With r²SCAN+rVV10, we obtain for the reaction [C4H9O3P]H* + Ru(EtCp)2 → [C4H9O3P]Ru(EtCp)* + EtCpH (Ru(EtCp)2 = bis(ethylcyclopentadienyl)ruthenium) at a full inhibitor layer of butylphosphonic acid (bound by BuPO3H2 + OH* → PC4H10O3* + H2O; 1.4 per nm²) on amorphous WO3 with 4.1 OH per nm² (a model of tungsten's native oxide) (1.46 nm² cell) (remark: may be too low, as electrons probably enter the slab's coarsely sampled conduction band; one patch of a glass that a learned potential made) a reacting H-C distance at the transition state of 1.30 Å, a reacting Ru-O distance at the transition state of 2.11 Å, a reacting O-H distance at the transition state of 1.33 Å, a rTS(Ru–C), shortest of 5 reacting contacts of 2.18 Å and a longest of the 5 reacting Ru–C distances at the transition state of 3.04 Å.
With r²SCAN+rVV10, we obtain for the reaction O-H* + RuCp2 → O-Ru(C5H5)* + CpH (RuCp2 = bis(cyclopentadienyl)ruthenium) at a full inhibitor layer of butylphosphonic acid (bound by BuPO3H2 + OH* → PC4H10O3* + H2O; 0.7 per nm²) on methylated amorphous SiO2 (a model of SiOCH), with 2.8 Si-CH3 and 1.4 OH per nm² (1.45 nm² cell) (remark: one patch of a glass that a learned potential made; the slab may have a lower form) a reacting H-C distance at the transition state of 1.35 Å, a reacting Ru-O distance at the transition state of 2.11 Å, a reacting O-H distance at the transition state of 1.27 Å, a rTS(Ru–C), shortest of 5 reacting contacts of 2.17 Å and a longest of the 5 reacting Ru–C distances at the transition state of 3.07 Å.
With r²SCAN+rVV10, we obtain for the reaction O-H* + Hf(MeCp)2Me2 → O-Hf(MeCp)2Me* + CH4 (Hf(MeCp)2Me2 = dimethylbis(methylcyclopentadienyl)hafnium) at a full inhibitor layer of bis(dimethylamino)dimethylsilane (bound by SiMe2(NMe2)2 + H* → SiC4H12N* + C2H7N; 1.7 per nm²), less one molecule per cell, on amorphous HfO2 with 6.7 OH per 100 Å² of surface (1.19 nm² cell) (remark: one patch of a glass that a learned potential made) a reacting H-C distance at the transition state of 1.35 Å, a reacting Hf-O distance at the transition state of 2.78 Å, a reacting O-H distance at the transition state of 1.28 Å and a reacting Hf-C distance at the transition state of 2.44 Å.
With r²SCAN+rVV10, we obtain for the reaction O-H* + GaMe3 → O-GaMe2* + CH4 (GaMe3 = trimethylgallium) at a full inhibitor layer of (dimethylamino)trimethylsilane (bound by SiMe3(NMe2) + H* → SiC3H9* + C2H7N; 2.7 per nm²) on amorphous Al2O3 with 7.2 OH per 100 Å² of surface (1.11 nm² cell) (remark: one patch of a glass that a learned potential made; the slab has a lower form) a reacting H-C distance at the transition state of 1.32 Å, a reacting Ga-O distance at the transition state of 2.94 Å, a reacting O-H distance at the transition state of 1.31 Å and a reacting Ga-C distance at the transition state of 2.26 Å.
Calculations on the reaction N-H* + Ru(EtCp)2 → N-Ru(EtCp)* + EtCpH (Ru(EtCp)2 = bis(ethylcyclopentadienyl)ruthenium) at a full inhibitor layer of HCOOH (bound by HCOOH + NH2* → CHO2* + NH3; 4.3 per nm²) on a-Si3N4 with 4.3 NH2/nm² and 4.3 NH/nm² (1.16 nm² cell) with r²SCAN+rVV10 (remark: one patch of a glass that a learned potential made; the slab has a lower form) yield a reacting H-C distance at the transition state of 2.61 Å, a reacting Ru-N distance at the transition state of 2.15 Å, a reacting N-H distance at the transition state of 1.48 Å, a rTS(Ru–C), shortest of 5 reacting contacts of 2.22 Å and a longest of the 5 reacting Ru–C distances at the transition state of 3.52 Å.
With r²SCAN+rVV10, we obtain for the reaction [C5H6O2]H* + RuCpEt(CO)2 → [C5H6O2]Ru(C5H5)(CO)2* + C2H6 (RuCpEt(CO)2 = dicarbonyl(cyclopentadienyl)(ethyl)ruthenium) at a full inhibitor layer of acetylacetone (enol) (bound by Hacac → C5H7O2* + ½ H2; 2.5 per nm²) on clean (0001) facet of Ru (1.57 nm² cell) a reacting H-C distance at the transition state of 1.40 Å, a reacting Ru-O distance at the transition state of 3.44 Å, a reacting O-H distance at the transition state of 1.37 Å and a reacting Ru-C distance at the transition state of 2.43 Å.
With r²SCAN+rVV10, we obtain for the reaction O-H* + Ru(tmm)(CO)3 → O-Ru(CO)3(tmm·H)* (Ru(tmm)(CO)3 = tricarbonyl(trimethylenemethane)ruthenium) at a full inhibitor layer of trimethoxy(propyl)silane (bound by Si(nPr)(OMe)3 + H* → SiC5H13O2* + CH4O; 1.6 per nm²), less one molecule per cell, on amorphous Ta2O5 with 4.7 OH per 100 Å² of surface (1.27 nm² cell) (remark: one patch of a glass that a learned potential made; the slab has a lower form) a reacting H-C distance at the transition state of 1.88 Å, a reacting Ru-O distance at the transition state of 2.73 Å, a reacting O-H distance at the transition state of 0.99 Å and a reacting Ru-C distance at the transition state of 3.15 Å.
With r²SCAN+rVV10, we obtain for the reaction [C6H5N]H* + Ru(EtCp)2 → [C6H5N]Ru(EtCp)* + EtCpH (Ru(EtCp)2 = bis(ethylcyclopentadienyl)ruthenium) at a full inhibitor layer of aniline (bound by aniline → C6H6N* + ½ H2; 2.0 per nm²), less one molecule per cell, on clean (0001) facet of Co (1.47 nm² cell) a reacting H-C distance at the transition state of 1.34 Å, a reacting Ru-N distance at the transition state of 2.02 Å, a reacting N-H distance at the transition state of 1.38 Å, a rTS(Ru–C), shortest of 5 reacting contacts of 2.27 Å and a longest of the 5 reacting Ru–C distances at the transition state of 3.45 Å.
With r²SCAN+rVV10, we obtain for the reaction O-H* + Ru(tmm)(CO)3 → O-Ru(CO)3(tmm·H)* (Ru(tmm)(CO)3 = tricarbonyl(trimethylenemethane)ruthenium) at a full inhibitor layer of butanethiol (bound by BuSH + OH* → C4H9S* + H2O; 2.7 per nm²), less one molecule per cell, on amorphous TiO2 with 4.1 OH per 100 Å² of surface (1.46 nm² cell) (remark: one patch of a glass that a learned potential made) a reacting H-C distance at the transition state of 1.31 Å, a reacting Ru-O distance at the transition state of 3.13 Å, a reacting O-H distance at the transition state of 1.43 Å and a reacting Ru-C distance at the transition state of 2.40 Å.
Calculations on the reaction O-H* + Ru(tmm)(CO)3 → O-Ru(CO)3(tmm·H)* (Ru(tmm)(CO)3 = tricarbonyl(trimethylenemethane)ruthenium) at a full inhibitor layer of butanethiol (bound by BuSH + OH* → C4H9S* + H2O; 3.8 per nm²), less one molecule per cell, on disordered RuO2 layer on Ru(0001), with 3.8 OH per nm² (a model of ruthenium's native oxide) (1.57 nm² cell) with r²SCAN+rVV10 (remark: an unconfirmed saddle; one patch of a glass that a learned potential made; the reference layer relaxed to a lower form) yield a reacting H-C distance at the transition state of 2.22 Å, a reacting Ru-O distance at the transition state of 2.55 Å, a reacting O-H distance at the transition state of 0.97 Å and a reacting Ru-C distance at the transition state of 3.13 Å.